Simulation summary

We ran HSE06 hybrid DFT on Sm$_{2}$O$_{2}$Se in P$\bar{3}$m1 (remark: 4f levels left out) and found that its theoretical electronic band gap is 3.1 eV. When CsCuO in Cmcm is calculated with HSE06 hybrid DFT, the theoretical electronic band gap is 2.2 eV. We ran r2SCAN meta-GGA on osmium disilicide in Cmce and found that its elastic shear modulus is 135 GPa and its Young's modulus (Y) is 336 GPa. When MnCo in P4/mmm (double counting: fixed, bands: pbesol, kelvin: 600) is calculated with PBEsol+DMFT at 600 K with a fixed double counting, paramagnetic, the gap in the paramagnetic DMFT spectral function is 0.0 eV, the long-time local moment from DMFT is 2.49 μ_B and the largest unscreened (instantaneous) local moment along one axis within DMFT is 3.02 μ_B. We ran r2SCAN meta-GGA on AlTiN2 in R-3m and found that its mass per unit volume is 4.79 g/cc, its energy relative to competing phases is 216 meV per atom, its cohesive energy is 6.03 eV/atom and its electronic density of states at the Fermi level N(E$_{F}$) is 0.32 per eV per atom. When NiTaO$_{4}$ in I4$_{1}$md is calculated with r2SCAN meta-GGA, the elastic shear modulus is 95 GPa and the Young's modulus (Y) is 246 GPa. We ran AFQMC on cohesion (with the RPA's size correction) on ordered In$_{0.5}$Ga$_{0.5}$As$_{0.5}$P$_{0.5}$ in R3m and found that its auxiliary-field QMC cohesive energy E$_{coh}$ is 3.348 eV/atom and its ratio of the correlation contribution to the total cohesive energy is 49 %. When Ag$_{2}$ZrTeO$_{6}$ in C2/m is calculated with r2SCAN+rVV10, the volume per atom is 12 Å^3/atom. We ran HSE06 hybrid DFT on HfGeO4 in I41/a and found that its theoretical electronic band gap is 6.2 eV. We ran r2SCAN+rVV10 on K$_{6}$MgTe$_{4}$ in P6$_{3}$mc and found that its volume per atom is 39 Å^3/atom. We ran AFQMC on cohesion (with the RPA's size correction) on SrBiO$_{2}$Cl in Cmcm and found that its auxiliary-field QMC cohesive energy E$_{coh}$ is 4.462 eV/atom and its ratio of the correlation contribution to the total cohesive energy is 44 %. We ran r2SCAN+U on MnSnF$_{4}$ in Cmc2$_{1}$ and found that its formation energy is -2.7 eV/atom. When La$_{3}$SiO$_{2}$N$_{3}$ in Fmm2 is calculated with HSE06 hybrid DFT, the formation energy is -2.2 eV/atom. When Mn3Ga2Al2 in C2/m is calculated with r2SCAN meta-GGA, the formation energy is -0.2 eV/atom. We ran r2SCAN meta-GGA on DyAuSn in P6$_{3}$mc and found that its mass per unit volume is 11.33 g/cc, its energy relative to competing phases is 58 meV per atom and its electronic density of states at the Fermi level N(E$_{F}$) is 0.12 per eV per atom. When BaFeTeO$_{6}$ in P312 (start: r²SCAN+U) is calculated with spin-polarised G0W0@r2SCAN+U (with r2SCAN+U's spin-orbit coupling added), the onset of empty d states above the conduction band bottom in r2SCAN+U-based G0W0 with spin-orbit interaction is 1.15 eV. When Ti$_{2}$NbB$_{4}$ in Immm is calculated with r2SCAN meta-GGA, the volume per atom is 10 Å^3/atom. When Bi$_{17}$W$_{3}$O$_{34}$ in P1 is calculated with r2SCAN+U+rVV10, the elastic shear modulus is 30 GPa and the Young's modulus (Y) is 77 GPa. We ran derived from DFT (r2SCAN) on Li2MgH4 in Pbam and found that its band gap of the r2SCAN starting point for G0W0 is 4.15 eV. When CaBeAsF in P4/nmm is calculated with the RPA on formation and cohesion (on r2SCAN's orbitals), the RPA atomization energy per atom is 4.11 eV/atom. When a VMnGa$_{5}$(110) slab in Cmmm is calculated with r2SCAN meta-GGA, the surface energy per unit area is 1.1 J m-2. When hexagonal zirconium monophosphide is calculated with r2SCAN meta-GGA, the bulk modulus B is 142 GPa. We ran diffusion Monte Carlo on cohesion (with LDA's fixed nodes) on BaSr2MgO4 in Cmmm and found that its atomisation energy per atom calculated with diffusion QMC is 4.92 eV/atom. When arsenic trioxide in P2$_{1}$ is calculated with r2SCAN+rVV10, the elastic shear modulus is 14 GPa and the Young's modulus (Y) is 34 GPa. Experiment gives As2O3 (amorphous) a shear modulus of 4.5 GPa and a Young's modulus of 11.9 GPa. We ran HSE06 hybrid DFT on SeS$_{7}$ in P1 and found that its theoretical electronic band gap is 2.6 eV. When PtSbS in P213 is calculated with r2SCAN meta-GGA, the formation energy is -0.5 eV/atom. When a MgFeO(BO$_{3}$) warwickite(210) slab is calculated with r2SCAN+U, the ionization energy is 6.3 eV. We ran HSE06 hybrid DFT on monoclinic Ge2 Pb1 Pr2 S8 in Cc (remark: 4f levels left out) and found that its theoretical electronic band gap is 3.0 eV. We ran r2SCAN meta-GGA on Ba6Au3In in P21/m and found that its elastic shear modulus is 7 GPa and its Young's modulus (Y) is 19 GPa. We ran HSE06 hybrid DFT on Ba$_{2}$AgInP$_{2}$F$_{2}$ in P$\bar{4}$m2 and found that its magnetic moment per atom is 0.0 Bohr magnetons per atom. When the (112) surface of TiB in Pnma is calculated with r2SCAN meta-GGA, the vacuum work function is 3.8 eV. When wurtzite AlN in P63mc is calculated with r2SCAN+rVV10, the formation energy is -1.7 eV/atom. In the lab, it shows a formation enthalpy of -76.47 kcal/mol, or -1.658 eV/atom (single crystal, 298.15 K, direct nitridation calorimetry).